Calculated properties

bare amorphous InGaZnO₄ substrate, In atom (bonded to 3 N, and to 2 O of the surface) of intact adsorbed In(NMe2)3, θ = 0.86 nm⁻²; PBEsol ΔSCF on r2SCAN+rVV10 geometries (remark: not checked against measurements; one small patch, and a learned potential made the glass); core-level In 3d5/2 binding-energy shift (relative to In bonded to 3 N in gaseous In(NMe2)3): 0.44 eV